Computed values

compound	case	method	remark	result
a-SiO2 functionalized with OH at 4.1 groups/nm²	Si atom (in Cl5Si2; bonded to 3 Cl and Si) of the adsorbed product of the step O-H* + Si2Cl6 → O-Si(SiCl3)Cl2* + HCl (SiCl3 = trichlorosilyl), coverage 0.69 per nm²	r2SCAN ΔSCF on r2SCAN+rVV10 geometries	its lab check passed, but had no case like this; one small patch, and a learned potential made the glass; the surface is metastable, as it has a lower form; the product may have lower forms	Si 2p3/2 BE (vs. E_vac of the adsorbate-free surface, one-point calibration to experiment) 108.66 eV; Si 2p3/2 binding energy shift relative to the substrate peak -0.20 eV; initial-state Si 2p3/2 chemical shift referenced to the substrate signal 0.51 eV; final-state contribution to the Si 2p3/2 core-level shift relative to the substrate peak -0.71 eV
Si(100)-(2×1), with one H on each dimer atom	surface Si atom (bonded to 3 Si, and to Si of the adsorbate; level with the adsorbate-free surface's top heavy atom) beside the adsorbed product of the step Si-H* + SiHCl3 → Si-SiHCl2* + HCl, coverage 0.85 per nm²	r2SCAN ΔSCF on r2SCAN+rVV10 geometries	its lab check passed, but had no case like this; the product may have lower forms	Si 2p3/2 BE (vs. E_vac of the adsorbate-free surface, one-point calibration to experiment) 104.02 eV; Si 2p3/2 binding energy shift relative to the substrate peak 0.17 eV; initial-state Si 2p3/2 chemical shift referenced to the substrate signal 0.04 eV; final-state contribution to the Si 2p3/2 core-level shift relative to the substrate peak 0.13 eV
pristine NiSi(010) in the Pnma setting with b as the smallest lattice parameter	surface Si atom (bonded to 4 Ni and Si, and to F of the adsorbate; 0.1 Å above the adsorbate-free surface's top heavy atom) beside reacted SiF4 (split into F3Si (on Si) and F (on Si)), coverage 0.89 per nm²	r2SCAN ΔSCF on r2SCAN+rVV10 geometries	its lab check passed, but had no case like this; the thin slab distorts; the surface is metastable, as it has a lower form; other products may be lower	Si 2p3/2 binding energy (referenced to the Fermi level, calibrated to one measured line) 100.07 eV; Si 2p3/2 binding energy shift relative to the substrate peak 0.51 eV; initial-state Si 2p3/2 chemical shift referenced to the substrate signal 0.22 eV; final-state contribution to the Si 2p3/2 core-level shift relative to the substrate peak 0.29 eV
β-Si3N4 (0001) facet functionalized with NH2 at 6.0/nm² and NH at 6.0/nm²	Si atom (in C2H9N2Si; bonded to H and 2 N, and to N of the surface) of the adsorbed product of the step N-SiH(NMe2)2* + NH3 → N-SiH(NH2)(NMe2)* + HNMe2 (earlier: SiH(NMe2)3 binds at N-H and loses NMe2 as HNMe2), coverage 0.67 per nm²	PBEsol ΔSCF on r2SCAN+rVV10 geometries	its lab check passed, but had no case like this; the product may have lower forms	Si 2p3/2 BE (vs. E_vac of the adsorbate-free surface, one-point calibration to experiment) 104.99 eV; Si 2p3/2 binding energy shift relative to the substrate peak 0.44 eV
bare CoSi2(111), ending in a Si-Co-Si trilayer	surface Si atom (bonded to 3 Co and Si, and to N of the adsorbate; 0.1 Å above the adsorbate-free surface's top heavy atom) beside reacted SiH2(NEt2)2 (split into C8H21N2Si (on Co and Si) and H (on Co)), coverage 0.91 per nm²	PBEsol ΔSCF on r2SCAN+rVV10 geometries	its lab check passed, but had no case like this; other products may be lower	Si 2p3/2 binding energy (referenced to the Fermi level, calibrated to one measured line) 99.66 eV; Si 2p3/2 binding energy shift relative to the substrate peak 0.08 eV
bare C54-TiSi2(001)	surface Si atom (bonded to 4 Ti, and to Si of the adsorbate; 0.1 Å above the adsorbate-free surface's top heavy atom) beside reacted SiHMe3 (split into C3H9Si (on Si and Ti) and H (on Si and Ti)), coverage 0.64 per nm²	PBEsol ΔSCF on r2SCAN+rVV10 geometries	its lab check passed, but had no case like this; the thin slab distorts; the surface is metastable, as it has a lower form; other products may be lower	Si 2p3/2 binding energy (referenced to the Fermi level, calibrated to one measured line) 99.35 eV; Si 2p3/2 binding energy shift relative to the substrate peak 0.19 eV
clean α-Al2O3(0001) slab	Si atom (in C2H7Si; bonded to H and 2 C, and to O of the surface) of reacted SiHMe3 (split into C2H7Si (on Al and O) and CH3 (on Al)), coverage 0.73 per nm²	HSE06 ΔSCF on r2SCAN+rVV10 geometries	its lab check passed, but had no case like this; other products may be lower	Si 2p3/2 BE (vs. E_vac of the adsorbate-free surface, one-point calibration to experiment) 106.88 eV